Calculated properties

ordered In$_{0.25}$Ga$_{0.75}$Sb$_{0.25}$P$_{0.75}$ [R3m, rhombohedral] / WC / enthalpy of mixing ΔH$_{mix}$ from the P$\bar{4}$3m end members In$_4$SbP$_3$ and Ga$_4$SbP$_3$: 14.48 meV atom⁻¹
ordered In$_{0.5}$Ga$_{0.5}$Sb$_{0.25}$P$_{0.75}$ [Cmm2, orthorhombic] / PW91 (remark: doubtful: it includes the strain energy of another functional's geometry) / enthalpy of mixing ΔH$_{mix}$ from the P$\bar{4}$3m end members In$_4$SbP$_3$ and Ga$_4$SbP$_3$: 21.32 meV atom⁻¹